transition-state theory on rev-vdW-DF2//r2SCAN+rVV10 gives the reaction [C2H3O2]* + Ru(C6H6)(chd) → [C2H3O2]Ru(C6H6)* + chd (Ru(C6H6)(chd) = (benzene)(1,3-cyclohexadiene)ruthenium) at a full inhibitor layer of acetic acid (bound by AcOH + OH* → C2H3O2* + H2O; 3.4 per nm²), less one molecule per cell, on amorphous SiO$_{2}$ with 4.1 OH/nm² (surface cell area 1.45 nm², p = 10 Pa) (remark: not checked against measurements; from a constrained structure, not a true saddle; one patch of a glass that a learned potential made; other bonds change too; the constraint may raise the top; the slab has a lower form; the true top may be higher; with estimated vibrations) a log₁₀ of the net reaction rate per surface site (s⁻¹) at 150 °C, side reactions ignored of -30.4, a log₁₀ of the net reaction rate per surface site (s⁻¹) at 250 °C, side reactions ignored of -24.9 and a log₁₀ of the net reaction rate per surface site (s⁻¹) at 350 °C, side reactions ignored of -21.1. transition-state theory on rev-vdW-DF2//r2SCAN+rVV10 predicts that the reaction MoCl5 → MoCl4* + Cl* at a full inhibitor layer of benzenethiol (bound by PhSH → C6H5* + S* + ½ H2; 2.0 per nm²), less one molecule per cell, on bare W(110) surface (surface cell area 1.48 nm², p = 10 Pa) (remark: not checked against measurements; from a constrained structure, not a true saddle; with estimated vibrations) has a log₁₀ of the net reaction rate per surface site (s⁻¹) at 250 °C, side reactions ignored of 4.1, a log₁₀ of the net reaction rate per surface site (s⁻¹) at 400 °C, side reactions ignored of 4.1 and a log₁₀ of the net reaction rate per surface site (s⁻¹) at 550 °C, side reactions ignored of 4.0. transition-state theory on ωB97M-V//r2SCAN+rVV10 predicts that the reaction C3H9Si* + H2O → C3H10OSi + H* at a full inhibitor layer of (dimethylamino)trimethylsilane (bound by SiMe3(NMe2) + H* → SiC3H9* + C2H7N; 2.7 per nm²) on amorphous Al$_{2}$O$_{3}$ with 7.2 OH/nm² (surface cell area 1.11 nm², p = 10 Pa) (remark: r2SCAN+rVV10 missed its lab check on layers' densities and losses; a higher saddle may lie on the way; a lower path may exist; one patch of a glass that a learned potential made; the slab has a lower form; with estimated vibrations) has a log₁₀ of the net reaction rate per surface site (s⁻¹) at 150 °C, side reactions ignored of -11.9, a log₁₀ of the net reaction rate per surface site (s⁻¹) at 250 °C, side reactions ignored of -9.6, a log₁₀ of the net reaction rate per surface site (s⁻¹) at 350 °C, side reactions ignored of -7.9 and a log₁₀ of the net reaction rate per surface site (s⁻¹) at 450 °C, side reactions ignored of -6.7. transition-state theory on r2SCAN+rVV10 predicts that the reaction C2H3O2* + H2 → AcOH + H* at a full inhibitor layer of acetic acid (bound by AcOH + OH* → C2H3O2* + H2O; 6.7 per nm²) on amorphous HfO$_{2}$ with 6.7 OH/nm² (surface cell area 1.19 nm², p = 10 Pa) (remark: this method missed its lab check on layers' densities and losses; an approximate top, which may be no true saddle; an unconfirmed saddle; one patch of a glass that a learned potential made; the loss may only thin the layer; with estimated vibrations) has a log₁₀ of the net reaction rate per surface site (s⁻¹) at 150 °C, side reactions ignored of -23.0, a log₁₀ of the net reaction rate per surface site (s⁻¹) at 250 °C, side reactions ignored of -17.1, a log₁₀ of the net reaction rate per surface site (s⁻¹) at 350 °C, side reactions ignored of -13.3 and a log₁₀ of the net reaction rate per surface site (s⁻¹) at 450 °C, side reactions ignored of -10.7. transition-state theory on rev-vdW-DF2//r2SCAN+rVV10 gives the reaction [C5H6O2]H* + Ru(EtCp)(NC4H4) → [C5H6O2]Ru(NC4H4)* + EtCpH (Ru(EtCp)(NC4H4) = (ethylcyclopentadienyl)(pyrrolyl)ruthenium) at a full inhibitor layer of acetylacetone (enol) (bound by Hacac → C5H7O2* + ½ H2; 2.5 per nm²) on bare Ru(0001) surface (surface cell area 1.57 nm², p = 10 Pa) (remark: not checked against measurements; from a constrained structure, not a true saddle; the final products' energy is unknown; with estimated vibrations) a log₁₀ of the net reaction rate per surface site (s⁻¹) at 150 °C, side reactions ignored of -37.0, a log₁₀ of the net reaction rate per surface site (s⁻¹) at 250 °C, side reactions ignored of -30.1 and a log₁₀ of the net reaction rate per surface site (s⁻¹) at 350 °C, side reactions ignored of -25.5. transition-state theory on ωB97M-V//r2SCAN+rVV10 predicts that the reaction [C5HF6O2]* + Mo(CO)6 → [C5HF6O2]Mo(CO)5* + CO at a full inhibitor layer of hexafluoroacetylacetone (enol) (bound by Hhfac + NH2* → C5HO2F6* + NH3; 1.7 per nm²), less one molecule per cell, on amorphous Si$_{3}$N$_{4}$, surface groups: 4.3 NH$_{2}$/nm² + 4.3 NH/nm² (surface cell area 1.16 nm², p = 10 Pa) (remark: not checked against measurements; its edge-sharing tetrahedra may be unusually reactive; one patch of a glass that a learned potential made; the slab has a lower form; with estimated vibrations) has a log₁₀ of the net reaction rate per surface site (s⁻¹) at 150 °C, side reactions ignored of -8.4, a log₁₀ of the net reaction rate per surface site (s⁻¹) at 250 °C, side reactions ignored of -6.7 and a log₁₀ of the net reaction rate per surface site (s⁻¹) at 350 °C, side reactions ignored of -5.6.